Simulation summary

Task: estimate the r²SCAN+rVV10 result for a single Ru adatom on Cu(100) with a quarter monolayer of O (remark: this method missed its lab check on metal adatoms; functionals disagree on its spin; the added element's arrangement is assumed; one such structure, met by chance).
Answer: adsorption energy from the free atom, once it has entered or rearranged the surface -4.643 eV